DFT results

Within r2SCAN+rVV10, layered hexagonal AlN alloyed with Zn and Hf (8.33% and 8.33% of the cation sublattice, respectively), flat layers imposed (Al$_{40}$Zn$_4$Hf$_4$N$_{48}$ SQS supercell, one configuration, coherent with wurtzite (0001) at +2% biaxial strain) (remark: not checked against measurements) is found to have a film energy relative to the wurtzite-type film of 228.0 meV per formula unit.